Calculated properties

[r2SCAN meta-GGA] Ca2Rh2ZnSn3 (Cm): per-atom electron population of the occupied Sn(5p) states = 3.1, centre of gravity of the occupied Sn 5p states with respect to the Fermi energy = -2.94 eV
[r²SCAN+rVV10] K2NaHTe (P4/mmm): per-atom electron population of the occupied K(3p) states = 6.0, normalized first moment of the occupied K 3p projected density of states about the VBM = -13.56 eV, per-atom electron population of the occupied H(1s) states = 1.6, normalized first moment of the occupied H 1s projected density of states about the VBM = -1.74 eV, per-atom electron population of the occupied Te(5s) states = 1.8, normalized first moment of the occupied Te 5s projected density of states about the VBM = -9.14 eV
[r2SCAN meta-GGA] TaN (I4_1md): per-atom electron population of the occupied Ta(5d) states = 3.3, normalized first moment of the occupied Ta 5d projected density of states about the VBM = -3.77 eV, per-atom electron population of the occupied N(2p) states = 4.1, normalized first moment of the occupied N 2p projected density of states about the VBM = -5.63 eV
[r²SCAN+U] KCu7CdO2(SeO3)2Cl9 (P6_3/mmc): per-atom electron population of the occupied K(3p) states = 6.0, normalized first moment of the occupied K 3p projected density of states about the VBM = -11.66 eV, per-atom electron population of the occupied Cu(3d) states = 9.2, normalized first moment of the occupied Cu 3d projected density of states about the VBM = -3.50 eV, per-atom electron population of the occupied Cd(4d) states = 10, normalized first moment of the occupied Cd 4d projected density of states about the VBM = -6.71 eV
[r²SCAN+rVV10] Ba3InBi3 (Pnma): per-atom electron population of the occupied Ba(5p) states = 6.0, centre of gravity of the occupied Ba 5p states with respect to the Fermi energy = -13.92 eV, per-atom electron population of the occupied In(5s) states = 1.2, centre of gravity of the occupied In 5s states with respect to the Fermi energy = -5.63 eV, per-atom electron population of the occupied In(5p) states = 2.0, per-atom electron population of the occupied Bi(6s) states = 1.8
[r²SCAN+U] Sr3FeSb2O9 (C2/m): per-atom electron population of the occupied O(2p) states = 5.2, centre of gravity of the occupied O 2p states with respect to the Fermi energy = -4.31 eV
[r2SCAN meta-GGA] Rh2SnP (P2_1/c): per-atom electron population of the occupied Rh(4d) states = 8.3, centre of gravity of the occupied Rh 4d states with respect to the Fermi energy = -3.43 eV, per-atom electron population of the occupied Sn(5s) states = 1.4, centre of gravity of the occupied Sn 5s states with respect to the Fermi energy = -8.25 eV, per-atom electron population of the occupied Sn(5p) states = 2.5, centre of gravity of the occupied Sn 5p states with respect to the Fermi energy = -4.09 eV
[r2SCAN meta-GGA] Ca2Pd4GeAs3 (P-4m2): per-atom electron population of the occupied Pd(4d) states = 9.3, centre of gravity of the occupied Pd 4d states with respect to the Fermi energy = -3.50 eV, per-atom electron population of the occupied Ge(4s) states = 1.6, centre of gravity of the occupied Ge 4s states with respect to the Fermi energy = -8.36 eV, per-atom electron population of the occupied Ge(4p) states = 2.9, centre of gravity of the occupied Ge 4p states with respect to the Fermi energy = -3.40 eV
[r²SCAN+U] CaY3Mn4O12 (Pm): per-atom electron population of the occupied Y(4d) states = 1.2, centre of gravity of the occupied Y 4d states with respect to the Fermi energy = -4.48 eV, per-atom electron population of the occupied Mn(3d) states = 4.9, centre of gravity of the occupied Mn 3d states with respect to the Fermi energy = -4.58 eV, per-atom electron population of the occupied O(2p) states = 5.0, centre of gravity of the occupied O 2p states with respect to the Fermi energy = -3.99 eV
[r2SCAN meta-GGA] La3Ni2RhPt6 (R-3m): per-atom electron population of the occupied Rh(4d) states = 8.3, centre of gravity of the occupied Rh 4d states with respect to the Fermi energy = -2.28 eV, per-atom electron population of the occupied Pt(5d) states = 8.9, centre of gravity of the occupied Pt 5d states with respect to the Fermi energy = -3.65 eV
[r2SCAN meta-GGA] CaScTiIr2 (I-4m2): per-atom electron population of the occupied Sc(3d) states = 1.9, centre of gravity of the occupied Sc 3d states with respect to the Fermi energy = -2.32 eV, per-atom electron population of the occupied Ti(3d) states = 2.8, centre of gravity of the occupied Ti 3d states with respect to the Fermi energy = -2.10 eV, per-atom electron population of the occupied Ir(5d) states = 8.2, centre of gravity of the occupied Ir 5d states with respect to the Fermi energy = -2.85 eV
[r²SCAN+U] NaCu2CmF8 (I422): per-atom electron population of the occupied Cu(3d) states = 9.1, normalized first moment of the occupied Cu 3d projected density of states about the VBM = -3.51 eV, Cm 6d orbital occupancy per atom = 0.9, center of gravity of occupied Cm 6d states relative to the valence band edge Ev = -4.24 eV, Cm 5f orbital occupancy per atom = 7.1, center of gravity of occupied Cm 5f states relative to the valence band edge Ev = -0.30 eV
[r²SCAN+rVV10] Rb3Bi2As (C2/c): per-atom electron population of the occupied As(4s) states = 1.8, centre of gravity of the occupied As 4s states with respect to the Fermi energy = -10.37 eV, per-atom electron population of the occupied As(4p) states = 3.9, centre of gravity of the occupied As 4p states with respect to the Fermi energy = -2.38 eV
[r²SCAN+rVV10] La3RhNTe (P2_1/m): per-atom electron population of the occupied N(2p) states = 3.8, centre of gravity of the occupied N 2p states with respect to the Fermi energy = -2.57 eV, per-atom electron population of the occupied Te(5s) states = 1.7, centre of gravity of the occupied Te 5s states with respect to the Fermi energy = -11.46 eV, per-atom electron population of the occupied Te(5p) states = 4.6, centre of gravity of the occupied Te 5p states with respect to the Fermi energy = -3.16 eV
[r2SCAN meta-GGA] Zn2(BO3)Br (R-3c): per-atom electron population of the occupied Br(4p) states = 5.7, normalized first moment of the occupied Br 4p projected density of states about the VBM = -0.74 eV
[r²SCAN+U] CuSe2O5 (P21/c): per-atom electron population of the occupied Cu(3d) states = 9.2, normalized first moment of the occupied Cu 3d projected density of states about the VBM = -3.15 eV, per-atom electron population of the occupied Se(4p) states = 2.1, normalized first moment of the occupied Se 4p projected density of states about the VBM = -4.94 eV, per-atom electron population of the occupied O(2p) states = 4.9, normalized first moment of the occupied O 2p projected density of states about the VBM = -2.92 eV